DFT results

In-Ga-O in the amorphous phase (In:Ga at. ratio 1:2), O atom (bonded to 1 In and 2 Ga; to 2 In and 1 Ga without the defect; 1.89 Å from the defect) at an O vacancy holding one H (charge +1; as H on metal; the missing O was bonded to 3 Ga; nearest metals Ga at 1.9 Å, Ga at 1.9 Å, Ga at 2.6 Å, In at 3.2 Å and Ga at 3.3 Å) | r²SCAN (remark: not checked against measurements; a learned potential made the glass; without the cell's charged background, about 0.2 eV higher per unit of positive charge; with the core hole its sign may differ) | ΔE_B(O 1s, initial state) with respect to the pristine-film O average -0.11 eV | defect-induced initial-state shift in the O 1s binding energy of the same atom 0.17 eV
amorphous phase of In-Ga-Zn-O with 4:1:1 cation stoichiometry, O atom (neighbours In at 2.09 Å (which has 4 O), In at 2.17 Å (6 O), In at 2.19 Å (5 O), In at 2.27 Å (6 O)), defect-free, quenched sample 7 | r²SCAN (remark: not checked against measurements; a learned potential made the glass) | ΔE_B(O 1s, initial state) with respect to the pristine-film O average 0.46 eV
In-Zn-O in the amorphous phase (In:Zn at. ratio 5:1), O atom (bonded to 3 In and 1 Zn; 3.30 Å from the defect) at an O vacancy (charge 0; the missing O was bonded to 3 In; nearest metals In at 2.3 Å, In at 2.3 Å, In at 2.4 Å, In at 2.8 Å and In at 3.2 Å) | r²SCAN (remark: not checked against measurements; a learned potential made the glass; with the core hole its sign may differ) | ΔE_B(O 1s, initial state) with respect to the pristine-film O average 0.86 eV | defect-induced initial-state shift in the O 1s binding energy of the same atom -0.01 eV
amorphous In-Zn oxide (In:Zn = 2:1), O atom (bonded to 3 In and 1 Zn; 2.85 Å from the defect) at interstitial H (charge -1; as a hydroxyl; nearest metals Zn at 2.5 Å, In at 2.6 Å, In at 2.6 Å, Zn at 2.7 Å and In at 2.9 Å) | r²SCAN (remark: not checked against measurements; a learned potential made the glass; it may ionize in a larger cell; metals trap two of the electrons, and in HSE06 such forms are almost never as stable as charge +1; includes a lasting rearrangement of the glass; without the cell's charged background, about 0.2 eV higher per unit of positive charge; with the core hole its sign may differ) | ΔE_B(O 1s, initial state) with respect to the pristine-film O average 0.05 eV | defect-induced initial-state shift in the O 1s binding energy of the same atom -0.16 eV
amorphous Ga-Zn oxide (Ga:Zn = 1:5), O atom (bonded to 4 Zn; 3.87 Å from the defect) at an O vacancy holding two H (charge +2; as one H on metal and a hydroxyl; the missing O was bonded to 4 Zn; nearest metals Zn at 1.9 Å, Zn at 2.0 Å, Zn at 2.4 Å, Zn at 2.7 Å and Zn at 3.5 Å) | r²SCAN (remark: not checked against measurements; a learned potential made the glass; without the cell's charged background, about 0.2 eV higher per unit of positive charge; with the core hole its sign may differ) | ΔE_B(O 1s, initial state) with respect to the pristine-film O average 0.36 eV | defect-induced initial-state shift in the O 1s binding energy of the same atom 0.45 eV
amorphous Ga-Zn oxide (Ga:Zn = 5:1), O atom (bonded to 2 Ga and 1 Zn; 3.83 Å from the defect) at interstitial H (charge +1; as a hydroxyl; nearest metals Ga at 2.4 Å, Ga at 2.4 Å, Ga at 2.8 Å, Ga at 3.0 Å and Ga at 3.1 Å) | r²SCAN (remark: not checked against measurements; a learned potential made the glass; without the cell's charged background, about 0.2 eV higher per unit of positive charge; with the core hole its sign may differ) | ΔE_B(O 1s, initial state) with respect to the pristine-film O average 0.31 eV | defect-induced initial-state shift in the O 1s binding energy of the same atom 0.35 eV
amorphous phase of In-Ga-Zn-O with 2:3:1 cation stoichiometry, O atom (bonded to 2 In and 1 Ga; 3.25 Å from the defect) at an O vacancy holding one H (charge +1; as H on metal; the missing O was bonded to 1 In, 1 Ga and 1 Zn; nearest metals In at 1.7 Å, Zn at 2.1 Å, Ga at 2.4 Å, In at 3.2 Å and In at 3.4 Å) | r²SCAN (remark: not checked against measurements; a learned potential made the glass; includes a lasting rearrangement of the glass; without the cell's charged background, about 0.2 eV higher per unit of positive charge; with the core hole its sign may differ) | ΔE_B(O 1s, initial state) with respect to the pristine-film O average -0.21 eV | defect-induced initial-state shift in the O 1s binding energy of the same atom -0.24 eV
amorphous Ga-Zn oxide (Ga:Zn = 1:2), O atom (bonded to 4 Zn; 3.83 Å from the defect) at an O vacancy with one H 3.8 Å away (charge -1; as H on metal; the missing O was bonded to 2 Ga and 1 Zn; the metals nearest to the vacant site are Zn at 1.7 Å, Ga at 1.8 Å, Zn at 2.1 Å, Zn at 2.4 Å and Zn at 2.8 Å) | r²SCAN (remark: not checked against measurements; a learned potential made the glass; metals trap two of the electrons, and in HSE06 such forms are almost never as stable as charge +1; without the cell's charged background, about 0.2 eV higher per unit of positive charge; with the core hole its sign may differ) | ΔE_B(O 1s, initial state) with respect to the pristine-film O average 0.30 eV | defect-induced initial-state shift in the O 1s binding energy of the same atom 0.26 eV
amorphous In-Ga-Zn oxide (In:Ga:Zn = 10:1:1), O atom (neighbours Ga at 1.84 Å (which has 4 O), In at 2.05 Å (6 O), In at 2.10 Å (5 O); 3.77 Å from the defect) at interstitial H (charge -1; as H on metal; nearest metals Zn at 1.9 Å, Ga at 2.0 Å, In at 2.1 Å, In at 3.1 Å and In at 3.1 Å) | r²SCAN (remark: not checked against measurements; a learned potential made the glass; usually not the lowest form at this charge; without the cell's charged background, about 0.2 eV higher per unit of positive charge; with the core hole its sign may differ) | ΔE_B(O 1s, initial state) with respect to the pristine-film O average -0.30 eV | defect-induced initial-state shift in the O 1s binding energy of the same atom -0.59 eV
In-Ga-O in the amorphous phase (In:Ga at. ratio 2:1), O atom (bonded to 1 In and 2 Ga; 2.79 Å from the defect) at interstitial H (charge -1; as H on metal; nearest metals In at 1.8 Å, In at 2.0 Å, Ga at 2.4 Å, Ga at 3.3 Å and Ga at 3.6 Å) | r²SCAN (remark: not checked against measurements; a learned potential made the glass; usually not the lowest form at this charge; without the cell's charged background, about 0.2 eV higher per unit of positive charge; with the core hole its sign may differ) | ΔE_B(O 1s, initial state) with respect to the pristine-film O average 0.12 eV | defect-induced initial-state shift in the O 1s binding energy of the same atom 0.04 eV
amorphous In-Ga-Zn oxide (In:Ga:Zn = 1:1:4), O atom (bonded to 2 Ga and 1 Zn; to 2 Ga and 2 Zn without the defect; 3.51 Å from the defect) at interstitial H (charge +1; as a hydroxyl; nearest metals Zn at 2.4 Å, Zn at 2.4 Å, Zn at 2.4 Å, Zn at 2.6 Å and In at 2.7 Å) | r²SCAN (remark: not checked against measurements; a learned potential made the glass; includes a lasting rearrangement of the glass; without the cell's charged background, about 0.2 eV higher per unit of positive charge; with the core hole its sign may differ) | ΔE_B(O 1s, initial state) with respect to the pristine-film O average 0.35 eV | defect-induced initial-state shift in the O 1s binding energy of the same atom 0.42 eV
amorphous phase of In-Ga-Zn-O with 2:1:3 cation stoichiometry, O atom (bonded to 1 In and 2 Ga; 3.38 Å from the defect) at an O vacancy holding one H (charge +1; as H on metal; the missing O was bonded to 3 In and 1 Zn; nearest metals In at 2.0 Å, In at 2.1 Å, Zn at 2.5 Å, In at 2.6 Å and Zn at 3.2 Å) | r²SCAN (remark: not checked against measurements; a learned potential made the glass; without the cell's charged background, about 0.2 eV higher per unit of positive charge; with the core hole its sign may differ) | ΔE_B(O 1s, initial state) with respect to the pristine-film O average 0.31 eV | defect-induced initial-state shift in the O 1s binding energy of the same atom 0.21 eV
In-Ga-O in the amorphous phase (In:Ga at. ratio 1:1), O atom (bonded to 1 In and 2 Ga; 3.63 Å from the defect) at an O vacancy (charge 0; the missing O was bonded to 1 In and 2 Ga; nearest metals Ga at 1.4 Å, In at 1.9 Å, Ga at 2.2 Å, In at 3.6 Å and Ga at 3.7 Å) | r²SCAN (remark: not checked against measurements; a learned potential made the glass; with the core hole its sign may differ) | ΔE_B(O 1s, initial state) with respect to the pristine-film O average 0.35 eV | defect-induced initial-state shift in the O 1s binding energy of the same atom -0.09 eV
amorphous In-Zn oxide (In:Zn = 1:5), O atom (bonded to 4 Zn; 3.46 Å from the defect) at an O vacancy (charge +2; the missing O was bonded to 4 Zn; nearest metals Zn at 2.0 Å, Zn at 2.1 Å, Zn at 2.3 Å, Zn at 2.5 Å and Zn at 3.3 Å) | r²SCAN (remark: not checked against measurements; a learned potential made the glass; includes a lasting rearrangement of the glass; without the cell's charged background, about 0.2 eV higher per unit of positive charge; with the core hole its sign may differ) | ΔE_B(O 1s, initial state) with respect to the pristine-film O average -0.36 eV | defect-induced initial-state shift in the O 1s binding energy of the same atom 0.09 eV
amorphous In-Ga oxide (In:Ga = 1:5), O atom (bonded to 3 Ga; 3.75 Å from the defect) at an O vacancy (charge +2; the missing O was bonded to 3 Ga; nearest metals Ga at 2.1 Å, Ga at 2.3 Å, Ga at 2.7 Å, Ga at 2.7 Å and Ga at 3.8 Å) | r²SCAN (remark: not checked against measurements; a learned potential made the glass; without the cell's charged background, about 0.2 eV higher per unit of positive charge; with the core hole its sign may differ) | ΔE_B(O 1s, initial state) with respect to the pristine-film O average -0.20 eV | defect-induced initial-state shift in the O 1s binding energy of the same atom -0.14 eV
Ga-Zn-O in the amorphous phase (Ga:Zn at. ratio 2:1), O atom (bonded to 2 Ga and 1 Zn; 2.81 Å from the defect) at an O vacancy holding two H (charge 0; as two H on metals; the missing O was bonded to 2 Ga and 2 Zn; nearest metals Zn at 1.7 Å, Ga at 2.0 Å, Ga at 2.2 Å, Zn at 2.4 Å and Zn at 3.5 Å) | r²SCAN (remark: not checked against measurements; a learned potential made the glass; with the core hole its sign may differ) | ΔE_B(O 1s, initial state) with respect to the pristine-film O average 0.19 eV | defect-induced initial-state shift in the O 1s binding energy of the same atom -0.30 eV
amorphous phase of In-Ga-Zn-O with 3:2:1 cation stoichiometry, O atom (bonded to 1 In, 1 Ga and 1 Zn; 3.78 Å from the defect) at an O vacancy (charge 0; the missing O was bonded to 1 In, 1 Ga and 1 Zn; nearest metals Zn at 1.6 Å, Ga at 1.6 Å, In at 2.2 Å, Ga at 3.2 Å and Ga at 3.7 Å) | r²SCAN (remark: not checked against measurements; a learned potential made the glass; with the core hole its sign may differ) | ΔE_B(O 1s, initial state) with respect to the pristine-film O average 0.19 eV | defect-induced initial-state shift in the O 1s binding energy of the same atom -0.21 eV
amorphous phase of In-Ga-Zn-O with 1:4:1 cation stoichiometry, O atom (bonded to 2 Ga and 1 Zn; 2.73 Å from the defect) at an O vacancy holding two H (charge 0; as two H on metals; the missing O was bonded to 3 Ga; nearest metals Ga at 2.1 Å, Ga at 2.3 Å, Ga at 2.9 Å, Zn at 3.0 Å and Ga at 3.2 Å) | r²SCAN (remark: not checked against measurements; a learned potential made the glass; includes a lasting rearrangement of the glass; with the core hole its sign may differ) | ΔE_B(O 1s, initial state) with respect to the pristine-film O average 0.07 eV | defect-induced initial-state shift in the O 1s binding energy of the same atom -0.29 eV
amorphous In2O3, O atom (bonded to 4 In; 3.70 Å from the defect) at interstitial H (charge -1; as a hydroxyl; nearest metals In at 2.5 Å, In at 2.6 Å, In at 2.6 Å, In at 2.7 Å and In at 3.0 Å) | r²SCAN (remark: not checked against measurements; a learned potential made the glass; it may ionize in a larger cell; metals trap two of the electrons, and in HSE06 such forms are almost never as stable as charge +1; includes a lasting rearrangement of the glass; without the cell's charged background, about 0.2 eV higher per unit of positive charge; with the core hole its sign may differ) | ΔE_B(O 1s, initial state) with respect to the pristine-film O average -0.22 eV | defect-induced initial-state shift in the O 1s binding energy of the same atom 0.16 eV
amorphous phase of In-Ga-Zn-O with 2:1:2 cation stoichiometry, O atom (bonded to 2 Ga and 1 Zn; 2.79 Å from the defect) at an O vacancy with one H 3.2 Å away (charge -1; as H on metal; the missing O was bonded to 1 In, 1 Ga and 2 Zn; the metals nearest to the vacant site are Ga at 1.5 Å, In at 1.9 Å, Zn at 2.2 Å, In at 3.0 Å and In at 3.6 Å) | r²SCAN (remark: not checked against measurements; a learned potential made the glass; metals trap two of the electrons, and in HSE06 such forms are almost never as stable as charge +1; without the cell's charged background, about 0.2 eV higher per unit of positive charge; with the core hole its sign may differ) | ΔE_B(O 1s, initial state) with respect to the pristine-film O average 0.17 eV | defect-induced initial-state shift in the O 1s binding energy of the same atom -0.07 eV
In-Zn-O in the amorphous phase (In:Zn at. ratio 1:1), O atom (bonded to 1 In and 3 Zn; 2.62 Å from the defect) at interstitial H (charge +1; as a hydroxyl; nearest metals Zn at 2.5 Å, Zn at 2.5 Å, Zn at 2.5 Å, In at 2.7 Å and In at 2.8 Å) | r²SCAN (remark: not checked against measurements; a learned potential made the glass; includes a lasting rearrangement of the glass; without the cell's charged background, about 0.2 eV higher per unit of positive charge; with the core hole its sign may differ) | ΔE_B(O 1s, initial state) with respect to the pristine-film O average 0.62 eV | defect-induced initial-state shift in the O 1s binding energy of the same atom 0.36 eV
amorphous phase of In-Ga-Zn-O with 1:2:1 cation stoichiometry, O atom (bonded to 2 In and 2 Ga; 2.81 Å from the defect) at interstitial H (charge -1; as H on metal; nearest metals In at 1.7 Å, Ga at 1.8 Å, Ga at 2.5 Å, Zn at 3.1 Å and Ga at 3.4 Å) | r²SCAN (remark: not checked against measurements; a learned potential made the glass; usually not the lowest form at this charge; includes a lasting rearrangement of the glass; without the cell's charged background, about 0.2 eV higher per unit of positive charge; with the core hole its sign may differ) | ΔE_B(O 1s, initial state) with respect to the pristine-film O average -0.42 eV | defect-induced initial-state shift in the O 1s binding energy of the same atom -0.01 eV
amorphous phase of In-Ga-Zn-O with 1:3:6 cation stoichiometry, O atom (bonded to 1 Ga and 3 Zn; 3.14 Å from the defect) at an O vacancy holding two H (charge 0; as two H on metals; the missing O was bonded to 4 Zn; nearest metals Zn at 1.8 Å, Zn at 2.1 Å, Zn at 2.4 Å, Zn at 2.8 Å and Ga at 3.4 Å) | r²SCAN (remark: not checked against measurements; a learned potential made the glass; with the core hole its sign may differ) | ΔE_B(O 1s, initial state) with respect to the pristine-film O average 0.46 eV | defect-induced initial-state shift in the O 1s binding energy of the same atom 0.09 eV
amorphous phase of In-Ga-Zn-O with 1:3:2 cation stoichiometry, O atom (bonded to 1 Ga and 3 Zn; to 1 Ga and 2 Zn without the defect; 3.37 Å from the defect) at an O vacancy with one H 3.9 Å away (charge -1; as H on metal; the missing O was bonded to 1 Ga and 3 Zn; the metals nearest to the vacant site are Ga at 1.6 Å, Zn at 1.6 Å, Ga at 2.0 Å, Ga at 3.2 Å and Ga at 3.3 Å) | r²SCAN (remark: not checked against measurements; a learned potential made the glass; it may ionize in a larger cell; metals trap two of the electrons, and in HSE06 such forms are almost never as stable as charge +1; without the cell's charged background, about 0.2 eV higher per unit of positive charge; with the core hole its sign may differ) | ΔE_B(O 1s, initial state) with respect to the pristine-film O average -0.22 eV | defect-induced initial-state shift in the O 1s binding energy of the same atom 0.06 eV
In-Zn-O in the amorphous phase (In:Zn at. ratio 1:2), O atom (bonded to 2 In and 2 Zn; 3.01 Å from the defect) at an O vacancy holding two H (charge 0; as two H on metals; the missing O was bonded to 2 In and 2 Zn; nearest metals In at 2.1 Å, Zn at 2.2 Å, Zn at 2.4 Å, In at 2.8 Å and Zn at 3.0 Å) | r²SCAN (remark: not checked against measurements; a learned potential made the glass; includes a lasting rearrangement of the glass; with the core hole its sign may differ) | ΔE_B(O 1s, initial state) with respect to the pristine-film O average 0.13 eV | defect-induced initial-state shift in the O 1s binding energy of the same atom -0.07 eV
amorphous InGaZnO4 (cooled at 3 K/ps), O atom (bonded to 2 In and 1 Zn; 3.79 Å from the defect) at an O vacancy with one H 3.4 Å away (charge -1; as H on metal; the missing O was bonded to 2 Ga and 2 Zn; the metals nearest to the vacant site are Zn at 1.3 Å, Zn at 1.6 Å, Ga at 2.3 Å, In at 2.8 Å and Ga at 3.2 Å) | r²SCAN (remark: not checked against measurements; a learned potential made the glass; it may ionize in a larger cell; metals trap two of the electrons, and in HSE06 such forms are almost never as stable as charge +1; without the cell's charged background, about 0.2 eV higher per unit of positive charge; with the core hole its sign may differ) | ΔE_B(O 1s, initial state) with respect to the pristine-film O average -0.55 eV | defect-induced initial-state shift in the O 1s binding energy of the same atom -0.12 eV
In-Ga-O in the amorphous phase (In:Ga at. ratio 3:1), O atom (bonded to 2 In and 1 Ga; 3.00 Å from the defect) at an O vacancy (charge 0; the missing O was bonded to 2 In and 1 Ga; nearest metals In at 1.6 Å, Ga at 1.6 Å, In at 2.3 Å, In at 3.2 Å and Ga at 3.5 Å) | r²SCAN (remark: not checked against measurements; a learned potential made the glass; with the core hole its sign may differ) | ΔE_B(O 1s, initial state) with respect to the pristine-film O average -0.05 eV | defect-induced initial-state shift in the O 1s binding energy of the same atom 0.02 eV
amorphous phase of In-Ga-Zn-O with 3:1:1 cation stoichiometry, O atom (bonded to 1 In and 2 Ga; to 2 In and 2 Ga without the defect; 3.60 Å from the defect) at an O vacancy holding one H (charge +1; as H on metal; the missing O was bonded to 2 In and 2 Zn; nearest metals Zn at 1.7 Å, Zn at 1.8 Å, In at 2.5 Å, In at 2.7 Å and Zn at 3.6 Å) | r²SCAN (remark: not checked against measurements; a learned potential made the glass; without the cell's charged background, about 0.2 eV higher per unit of positive charge; with the core hole its sign may differ) | ΔE_B(O 1s, initial state) with respect to the pristine-film O average 0.56 eV | defect-induced initial-state shift in the O 1s binding energy of the same atom 0.00 eV
amorphous phase of In-Ga-Zn-O with 3:1:2 cation stoichiometry, O atom (bonded to 4 In; 2.32 Å from the defect) at an O vacancy with one H 3.6 Å away (charge -1; as H on metal; the missing O was bonded to 3 In and 1 Ga; the metals nearest to the vacant site are Zn at 1.5 Å, Ga at 1.6 Å, In at 2.5 Å, Zn at 2.8 Å and Zn at 3.5 Å) | r²SCAN (remark: not checked against measurements; a learned potential made the glass; it may ionize in a larger cell; metals trap two of the electrons, and in HSE06 such forms are almost never as stable as charge +1; without the cell's charged background, about 0.2 eV higher per unit of positive charge; with the core hole its sign may differ) | ΔE_B(O 1s, initial state) with respect to the pristine-film O average -0.39 eV | defect-induced initial-state shift in the O 1s binding energy of the same atom -0.35 eV
amorphous In-Ga-Zn oxide (In:Ga:Zn = 5:1:6), O atom (bonded to 3 In and 1 Zn; 3.56 Å from the defect) at an O vacancy (charge +2; the missing O was bonded to 4 Zn; nearest metals Zn at 2.5 Å, Zn at 2.6 Å, Zn at 2.6 Å, Zn at 2.9 Å and Zn at 3.0 Å) | r²SCAN (remark: not checked against measurements; a learned potential made the glass; without the cell's charged background, about 0.2 eV higher per unit of positive charge; with the core hole its sign may differ) | ΔE_B(O 1s, initial state) with respect to the pristine-film O average 0.20 eV | defect-induced initial-state shift in the O 1s binding energy of the same atom -0.10 eV
Ga-Zn-O in the amorphous phase (Ga:Zn at. ratio 1:1), O atom (bonded to 1 Ga and 2 Zn; 3.06 Å from the defect) at interstitial H (charge -1; as H on metal; nearest metals Zn at 1.6 Å, Zn at 1.8 Å, Ga at 2.8 Å, Zn at 2.9 Å and Zn at 2.9 Å) | r²SCAN (remark: not checked against measurements; a learned potential made the glass; usually not the lowest form at this charge; without the cell's charged background, about 0.2 eV higher per unit of positive charge; with the core hole its sign may differ) | ΔE_B(O 1s, initial state) with respect to the pristine-film O average -0.81 eV | defect-induced initial-state shift in the O 1s binding energy of the same atom -0.41 eV
In-Zn-O in the amorphous phase (In:Zn at. ratio 1:3), O atom (bonded to 4 Zn; 3.47 Å from the defect) at an O vacancy (charge +2; the missing O was bonded to 4 Zn; nearest metals Zn at 1.8 Å, Zn at 1.9 Å, Zn at 2.0 Å, Zn at 2.1 Å and Zn at 3.0 Å) | r²SCAN (remark: not checked against measurements; a learned potential made the glass; without the cell's charged background, about 0.2 eV higher per unit of positive charge; with the core hole its sign may differ) | ΔE_B(O 1s, initial state) with respect to the pristine-film O average 0.34 eV | defect-induced initial-state shift in the O 1s binding energy of the same atom 0.12 eV